Computed values

* hydroxylated (111)-oriented slab of bixbyite Y2O3 with 3.1 bridged OH groups per nm², surface Y atom (bonded to 6 O, and to O of the adsorbate; 1.2 Å below the adsorbate-free surface's top heavy atom) beside reacted MoO2Cl2 (split into ClMoO2 (on O and Y) and Cl (on Y)), 0.52 nm⁻² coverage: HSE06 ΔSCF on r2SCAN+rVV10 geometries (remark: its lab check passed, but had no case like this; other products may be lower; less sure for a transition metal in a compound) Y 3d5/2 BE shift from the substrate signal 0.42 eV
* (101) surface of α-cristobalite SiO2 with a single-silanol density of 4.9 nm⁻², Y atom (in C12H14Y; bonded to 10 C, and to 2 O of the surface) of the adsorbed product of the step O-H* + Y(MeCp)3 → O-Y(MeCp)2* + MeCpH, 0.61 nm⁻² coverage: HSE06 ΔSCF on r2SCAN+rVV10 geometries (remark: not checked against measurements; the product may have lower forms; less sure for a transition metal in a compound) core-level Y 3d5/2 binding-energy shift (relative to Y bonded to 15 C in gaseous Y(MeCp)3) -0.10 eV